{"formula": "single Ru adatom on one layer of pseudomorphic Ti on Ta(110)", "xc": "transition-state theory on PBEsol", "remark": "not checked against measurements; the program warned about an electronic state; the added element's arrangement is assumed", "hop frequency per pathway in the easiest direction at 25 °C [s⁻¹]": 3.6e+06, "hop frequency per pathway in the easiest direction at 100 °C [s⁻¹]": 4.9e+07, "hop frequency per pathway in the easiest direction at 250 °C [s⁻¹]": 9.3e+08, "hop frequency per pathway in the easiest direction at 400 °C [s⁻¹]": 4.8e+09}
{"formula": "single Ti atom adsorbed on Cu(110)", "xc": "transition-state theory on RPBE with r²SCAN+rVV10's prefactor", "remark": "the same calculation in r2SCAN+rVV10 missed its lab check on barriers; the adatom is metastable, as it's lower once it enters or rearranges the surface", "hop frequency per pathway in the easiest direction at 25 °C [s⁻¹]": 3.6e+09, "hop frequency per pathway in the easiest direction at 100 °C [s⁻¹]": 1.4e+10, "hop frequency per pathway in the easiest direction at 250 °C [s⁻¹]": 6.2e+10}
{"formula": "single Cu adatom on the W(110) surface alloy with 25 at.% Ru in the outermost layer", "xc": "transition-state theory on PBEsol with r²SCAN+rVV10's prefactor", "remark": "not checked against measurements; the added element's arrangement is assumed", "hop frequency per pathway in the easiest direction at 25 °C [s⁻¹]": 720000, "hop frequency per pathway in the easiest direction at 100 °C [s⁻¹]": 1.3e+07, "hop frequency per pathway in the easiest direction at 250 °C [s⁻¹]": 3.7e+08, "hop frequency per pathway in the easiest direction at 400 °C [s⁻¹]": 2.3e+09}
{"formula": "a single Mo adatom on one layer of pseudomorphic Pt on Ru(0001)", "xc": "transition-state theory on PBEsol with r²SCAN+rVV10's prefactor", "remark": "not checked against measurements; the added element's arrangement is assumed", "hop frequency per pathway in the easiest direction at 25 °C [s⁻¹]": 1.7e+09, "hop frequency per pathway in the easiest direction at 100 °C [s⁻¹]": 6.9e+09, "hop frequency per pathway in the easiest direction at 250 °C [s⁻¹]": 3.4e+10, "hop frequency per pathway in the easiest direction at 400 °C [s⁻¹]": 8.4e+10}
{"formula": "single Ru adatom on the Co(0001) surface alloy with 25 at.% Ag in the outermost layer", "xc": "transition-state theory on r²SCAN+rVV10 with RPBE's prefactor", "remark": "not checked against measurements; the added element's arrangement is assumed", "hop frequency per pathway in the easiest direction at 25 °C [s⁻¹]": 2.2e-05, "hop frequency per pathway in the easiest direction at 100 °C [s⁻¹]": 0.062, "hop frequency per pathway in the easiest direction at 250 °C [s⁻¹]": 530, "hop frequency per pathway in the easiest direction at 400 °C [s⁻¹]": 80000}
{"formula": "a single Mo adatom on two layers of pseudomorphic Ta on Mo(110)", "xc": "transition-state theory on RPBE with r²SCAN+rVV10's prefactor", "remark": "not checked against measurements; the added element's arrangement is assumed", "hop frequency per pathway in the easiest direction at 25 °C [s⁻¹]": 20000, "hop frequency per pathway in the easiest direction at 100 °C [s⁻¹]": 860000, "hop frequency per pathway in the easiest direction at 250 °C [s⁻¹]": 6.1e+07, "hop frequency per pathway in the easiest direction at 400 °C [s⁻¹]": 6.5e+08}
{"formula": "Ti adatom on bare TiN(100)", "xc": "transition-state theory on RPBE with r²SCAN+rVV10's prefactor", "remark": "the same calculation in r2SCAN+rVV10 missed its lab check on barriers; the program warned about an electronic state", "hop frequency per pathway in the easiest direction at 25 °C [s⁻¹]": 2.6e+07, "hop frequency per pathway in the easiest direction at 100 °C [s⁻¹]": 2.5e+08, "hop frequency per pathway in the easiest direction at 250 °C [s⁻¹]": 3.3e+09, "hop frequency per pathway in the easiest direction at 400 °C [s⁻¹]": 1.4e+10}
{"formula": "isolated Ir adatom on strained Rh(111) (in-plane εxx = εyy = −1.5%)", "xc": "transition-state theory on RPBE with PBEsol's prefactor", "remark": "not checked against measurements; functionals disagree on its spin", "hop frequency per pathway in the easiest direction at 25 °C [s⁻¹]": 9.8e+08, "hop frequency per pathway in the easiest direction at 100 °C [s⁻¹]": 4.4e+09, "hop frequency per pathway in the easiest direction at 250 °C [s⁻¹]": 2.5e+10, "hop frequency per pathway in the easiest direction at 400 °C [s⁻¹]": 6.4e+10}